According to PBE, SnGeSi8C10 (C222) has a mean distance from Ge to its 4 nearest neighbours of 1.979 Å.
At the MACE-MPA-0 (machine-learned potential) level, the monoclinic HfO2(001) surface (P21/c) (film 13.2 angstroms in thickness) shows a surface energy of 1.24 J/m².